Formula & Symmetry & Method & Remark & Result \\
\hline
BaAg₂SiSe₄ & I4̄2m, #121 & hybrid DFT (HSE06) & - & cell volume per atom 26.4 A^3/atom \\
TiNiAl3 & P3m1 & EAM (force field) & - & single-crystal elastic constant C11 48.99 GPa; single-crystal elastic constant C12 73.89 GPa; single-crystal elastic constant C13 47.31 GPa; single-crystal elastic constant C33 106.9 GPa; single-crystal elastic constant C44 8.63 GPa \\
BeTiIrGa & F4̄3m, #216 & PET-OMAD-S (machine-learned potential) & without LO-TO splitting & highest-frequency Γ mode without LO–TO splitting 339 cm⁻¹ \\
Sr₂Cu₂Al & R3̄m, #166 & hybrid DFT (HSE06) & - & density of states within about 0.2 eV of the Fermi energy 0.510 states/eV per atom \\